Simulation summary

According to r²SCAN+rVV10, a C atom (in C5O5W; bonded to O and W; one of 3 alike) of reacted W(CO)6 (split into C5O5W (on Ru) and CO (on Ru)) on bare Ru(0001) (coverage 0.99 per nm²) (remark: other products may be lower) has a bond length C-O of 1.15 Å, a bond length C-W of 2.02 Å and a height above the adsorbate-free surface's top heavy atom of 3.2 Å.
According to HSE06 at r²SCAN's lattice, a C–Si defect pair (C$_{\mathrm{O}}$–Si$_{\mathrm{Hf}}$) in monoclinic HfO$_{2}$ (C1-symmetric defect at the 3-fold O site, q = +3) has a bond length C-O (the shortest at the defect) of 1.328 Å and a mean distance from Si to 2 O neighbours (for the defect's Si) of 1.726 Å.
At the r²SCAN+rVV10 level, a C atom (in C2F3O; bonded to O and C, and to Co of the surface) of reacted CF3COOH (split into OH (on Co and Si) and C2F3O (on Co and Si)) on uncovered (111) face of CoSi$_{2}$ with a terminal silicon–cobalt–silicon trilayer (adsorbed at a surface density of 0.91 × 10¹⁴ per cm²) (remark: other products may be lower) shows a bond length C-O of 1.31 Å, a bond length C-C of 1.54 Å, a bond length C-Co (to the surface) of 1.83 Å and a height above the adsorbate-free surface's top heavy atom of 1.3 Å.
According to r²SCAN+rVV10, a C atom (bonded to O and 2 C, and to O of the surface) of intact adsorbed hexafluoroacetylacetone (enol) on bare a-InGaZnO$_{4}$ (adsorbed at a surface density of 0.86 × 10¹⁴ per cm²) (remark: one small patch, and a learned potential made the glass; at best metastable, as a reacted form is lower; a bond of the surface opens) has a bond length C-O of 1.50 Å, a shortest bond length C-C of 1.50 Å, a longest bond length C-C of 1.55 Å, a bond length C-O (to the surface) of 1.35 Å and a height above the adsorbate-free surface's top heavy atom of 0.7 Å.